{"formula": "MnPd₃Ga", "sg": "C2/c", "xc": "r2SCAN", "net moment [μB per atom]": 0.0}
{"formula": "Ga₂VBr₂Cl₆", "sg": "P3̄", "xc": "r²SCAN+U+rVV10", "net moment [μB per atom]": 0.0}